{"compound": "As4In7P2Sb", "space_group": "R3m", "system": "neutral phosphorus vacancy (V_P) (site 1 of 2), supercell size: 42 atoms, reference: pure elements", "method": "r2SCAN+D4", "remark": "doubtful: it includes the strain energy of another functional's geometry", "E_f [eV]": 2.79}
{"compound": "ordered Sc4.5Al1.5N", "space_group": "P-3m1", "system": "neutral scandium vacancy (V_Sc) (14-fold site), supercell size: 28 atoms, reference: pure elements", "method": "PET-OMat-S (machine-learned potential)", "E_f [eV]": 2.58}
{"compound": "BiMg2Pd", "space_group": "P4/mmm", "system": "neutral palladium-on-magnesium antisite defect (Pd_Mg), supercell size: 32 atoms, reference: pure elements", "method": "optB88-vdW", "remark": "doubtful: it includes the strain energy of another functional's geometry", "E_f [eV]": 0.24}
{"compound": "Hf2Ru6C", "space_group": "Fm-3m", "system": "neutral Ru-on-Hf antisite, 36-atom cell, from the pure elements", "method": "PET-MAD-S 1.6 (machine-learned potential)", "E_f [eV]": 2.22}
{"compound": "Pd5Au2Cu", "space_group": "I4/mmm", "system": "neutral Cu-on-Au antisite, 32-atom cell, from the pure elements", "method": "HSE06 hybrid DFT", "remark": "doubtful: it includes the strain energy of another functional's geometry", "E_f [eV]": -0.04}
{"compound": "HgZnSTe", "space_group": "I212121", "system": "neutral S interstitial, 32-atom cell, from the pure elements", "method": "r2SCAN meta-GGA", "E_f [eV]": 1.11}
{"compound": "Se10Sn4Ti", "space_group": "P-3m1", "system": "neutral selenium vacancy (V_Se) (site 5 of 5), supercell size: 45 atoms, reference: pure elements", "method": "r2SCAN+D3(BJ)", "E_f [eV]": 1.52}
{"compound": "ordered W0.625Mo0.375", "space_group": "Pmm2", "system": "neutral tungsten-on-molybdenum antisite defect (W_Mo) (next to 4 Mo and 4 W), 32-site supercell, μ_W at the W-rich limit", "method": "optB88-vdW", "remark": "doubtful: it includes the strain energy of another functional's geometry", "E_f [eV]": -0.01}
{"compound": "H5NiSr2", "space_group": "I4mm", "system": "neutral strontium self-interstitial (Sr_i), supercell size: 32 atoms, reference: pure elements", "method": "r2SCAN meta-GGA", "remark": "doubtful: the cells may be in different spin or electronic states, so their differences needn't come from the stated change", "E_f [eV]": 2.26}
{"compound": "Ga3HfRh4", "space_group": "P4/mmm", "system": "neutral gallium vacancy (V_Ga) (site 3 of 3), supercell size: 32 atoms, reference: pure elements", "method": "PET-MAD-S 1.6 (machine-learned potential)", "E_f [eV]": 1.73}
{"compound": "PSSb2Sc4", "space_group": "P2/m", "system": "neutral antimony vacancy (V_Sb) (site 1 of 2), supercell size: 32 atoms, reference: pure elements", "method": "PET-OMAD-S (machine-learned potential)", "E_f [eV]": 2.57}
{"compound": "BiO6SbZn2", "space_group": "R-3", "system": "neutral zinc-on-antimony antisite defect (Zn_Sb), supercell size: 40 atoms, reference: pure elements", "method": "optB88-vdW", "remark": "doubtful: it includes the strain energy of another functional's geometry", "E_f [eV]": 1.94}
{"compound": "SbSc5Te5", "space_group": "P-1", "system": "neutral tellurium-on-scandium antisite defect (Te_Sc) (site 2 of 3), supercell size: 33 atoms, reference: pure elements", "method": "MACE-MPA-0 (machine-learned potential)", "E_f [eV]": 2.81}
{"compound": "C15 Ni2Pr", "system": "neutral nickel vacancy (V_Ni), 24-site supercell, μ_Ni at the Ni-rich limit", "method": "GGA-PBEsol", "E_f [eV]": 1.69}
{"compound": "AsF5Fr2O", "space_group": "I4mm", "system": "neutral arsenic vacancy (V_As), supercell size: 36 atoms, reference: pure elements", "method": "GGA-PBEsol", "E_f [eV]": 10.86}
{"compound": "NbFeNiGa", "space_group": "F-43m", "system": "neutral Fe vacancy, 32-atom cell, from the pure elements", "method": "r2SCAN meta-GGA", "remark": "doubtful", "E_f [eV]": 0.31}
{"compound": "Ru7IrSi8", "space_group": "Fmmm", "system": "neutral Si vacancy (next to 2 Ir and 6 Ru), 32-atom cell, from the pure elements", "method": "PET-OMat-S (machine-learned potential)", "E_f [eV]": 0.01}
{"compound": "PtS10Sn4", "space_group": "P-3m1", "system": "neutral sulfur vacancy (V_S) (site 4 of 5), supercell size: 45 atoms, reference: pure elements", "method": "r2SCAN+D3(BJ)", "E_f [eV]": 2.00}
{"compound": "CoNi4Pd3", "space_group": "Pm", "system": "neutral palladium vacancy (V_Pd) (next to 7 Ni and 5 Pd), supercell size: 32 atoms, reference: pure elements", "method": "GGA-PBEsol", "E_f [eV]": 1.58}
{"compound": "Bi5Ca2In", "space_group": "I4/mmm", "system": "neutral calcium-on-indium antisite defect (Ca_In), supercell size: 32 atoms, reference: pure elements", "method": "r2SCAN meta-GGA", "E_f [eV]": -1.37}
{"compound": "Cu3Ga4InO8", "space_group": "Pmm2", "system": "neutral indium-on-gallium antisite defect (In_Ga) (site 1 of 2), supercell size: 32 atoms, reference: pure elements", "method": "TM", "remark": "doubtful: it includes the strain energy of another functional's geometry", "E_f [eV]": 1.58}
{"compound": "Nb2RhAu2", "space_group": "Immm", "system": "neutral Nb-on-Rh antisite, 35-atom cell, from the pure elements", "method": "PET-MAD-S 1.6 (machine-learned potential)", "E_f [eV]": 1.26}
{"compound": "Ni9Sb2Si", "space_group": "P4/mmm", "system": "neutral silicon vacancy (V_Si), supercell size: 48 atoms, reference: pure elements", "method": "r2SCAN meta-GGA", "E_f [eV]": 2.92}
{"compound": "AsCa2I", "space_group": "R-3m", "system": "neutral fluorine interstitial defect (F_i), supercell size: 28 atoms, reference: pure elements", "method": "DFT-LDA", "remark": "doubtful: it includes the strain energy of another functional's geometry", "E_f [eV]": -3.32}
{"compound": "Ag9BiIn2", "space_group": "P4/mmm", "system": "neutral indium vacancy (V_In), supercell size: 24 atoms, reference: pure elements", "method": "r2SCAN meta-GGA", "E_f [eV]": 1.01}
{"compound": "N8Sc3Ti5", "space_group": "R-3m", "system": "neutral nitrogen vacancy (V_N) (next to 3 Sc and 3 Ti), supercell size: 32 atoms, reference: pure elements", "method": "PET-OMat-S (machine-learned potential)", "E_f [eV]": 3.52}
{"compound": "Al16Rh7Ti6", "space_group": "Fm-3m", "system": "neutral aluminum-on-rhodium antisite defect (Al_Rh) (site 1 of 2), supercell size: 29 atoms, reference: pure elements", "method": "SCAN", "remark": "doubtful: it includes the strain energy of another functional's geometry", "E_f [eV]": 3.53}
{"compound": "ordered Cs0.5Rb0.5H", "space_group": "Cmmm", "system": "neutral cesium-on-rubidium antisite defect (Cs_Rb), (110) biaxial strain ε = +1.2%, 32-atom cell, relative to the pure elements", "method": "DFT-LDA", "E_f [eV]": -0.18}
{"compound": "Ti5Al11", "space_group": "P4mm", "system": "neutral Ti-on-Al antisite (site 1 of 7), 32-atom cell, Ti-rich", "method": "MACE-MPA-0 (machine-learned potential)", "E_f [eV]": -0.41}
{"compound": "Co3Sc2Zr", "space_group": "P-3m1", "system": "neutral scandium vacancy (V_Sc) (site 1 of 3), supercell size: 36 atoms, reference: pure elements", "method": "r2SCAN+rVV10", "remark": "doubtful: it includes the strain energy of another functional's geometry", "E_f [eV]": 4.40}
{"compound": "ordered ScP0.5As0.5", "space_group": "P4/mmm", "system": "neutral lithium interstitial defect (Li_i), supercell size: 32 atoms, reference: pure elements", "method": "MACE-MPA-0 (machine-learned potential)", "E_f [eV]": 0.51}
{"compound": "Al4HfSc", "space_group": "F-43m", "system": "neutral scandium-on-aluminum antisite defect (Sc_Al), supercell size: 48 atoms, reference: pure elements", "method": "GGA-PBEsol", "E_f [eV]": 1.47}